Simulation summary

ordered Ga0.125Al0.875P0.25As0.75 (Pm); PET-OMAD-S (machine-learned potential); VRH shear modulus G 37.09 GPa; isotropic Young's modulus in the Voigt–Reuss–Hill (VRH) scheme 94.63 GPa; isotropic Poisson ratio (VRH) 0.276; empirical Vickers hardness estimate 5.600 GPa; aggregate compressional wave velocity VP 5.772 km/s; transverse sound velocity vt of the polycrystalline aggregate 3.212 km/s
Cu5Ir (Cmmm); PET-OMat-S (machine-learned potential); VRH shear modulus G 49.54 GPa; isotropic Young's modulus in the Voigt–Reuss–Hill (VRH) scheme 135.5 GPa; isotropic Poisson ratio (VRH) 0.368; aggregate compressional wave velocity VP 4.555 km/s; transverse sound velocity vt of the polycrystalline aggregate 2.083 km/s; Debye temperature from elastic wave velocities 302.3 K
Ir2Co2NiAl5 (C2/m); PET-OMat-S (machine-learned potential); VRH shear modulus G 71.51 GPa; isotropic Young's modulus in the Voigt–Reuss–Hill (VRH) scheme 190.2 GPa; isotropic Poisson ratio (VRH) 0.330; aggregate compressional wave velocity VP 5.552 km/s; transverse sound velocity vt of the polycrystalline aggregate 2.798 km/s; Debye temperature from elastic wave velocities 400.9 K
V3Si5Ge (C2); PET-MAD-S 1.6 (machine-learned potential); VRH shear modulus G 145.4 GPa; isotropic Young's modulus in the Voigt–Reuss–Hill (VRH) scheme 339.2 GPa; isotropic Poisson ratio (VRH) 0.166; aggregate compressional wave velocity VP 8.264 km/s; transverse sound velocity vt of the polycrystalline aggregate 5.229 km/s; Debye temperature from elastic wave velocities 734.2 K
Hg6SSe2Te3 (Pmm2); Stillinger-Weber (force field); VRH shear modulus G 15.98 GPa; isotropic Young's modulus in the Voigt–Reuss–Hill (VRH) scheme 43.14 GPa; isotropic Poisson ratio (VRH) 0.350; aggregate compressional wave velocity VP 2.918 km/s; transverse sound velocity vt of the polycrystalline aggregate 1.402 km/s; Debye temperature from elastic wave velocities 150.6 K
Bi2AsTe (R-3m); PET-OMat-S (machine-learned potential); VRH shear modulus G 12.40 GPa; isotropic Young's modulus in the Voigt–Reuss–Hill (VRH) scheme 34.58 GPa; C11 79.28 GPa; C12 56.87 GPa; C13 46.04 GPa; C33 54.13 GPa
SnTiVN4 (Cmc2_1); PET-OMat-S (machine-learned potential); VRH shear modulus G 98.17 GPa; isotropic Young's modulus in the Voigt–Reuss–Hill (VRH) scheme 249.1 GPa; isotropic Poisson ratio (VRH) 0.269; aggregate compressional wave velocity VP 7.089 km/s; transverse sound velocity vt of the polycrystalline aggregate 3.987 km/s; Debye temperature from elastic wave velocities 603.0 K
Fe6Co2MnNi (I4mm), ordered, space group I4mm, 71% unlike pairs; PET-OMat-S (machine-learned potential); VRH shear modulus G 68.55 GPa; isotropic Young's modulus in the Voigt–Reuss–Hill (VRH) scheme 181.6 GPa; ω_max(Γ) of the simulation cell 306.4 cm⁻¹; relative energy taking the P4mm atomic ordering with 0% unlike-species pairs as zero 2.682 meV per atom; isotropic Poisson ratio (VRH) 0.325; aggregate compressional wave velocity VP 5.661 km/s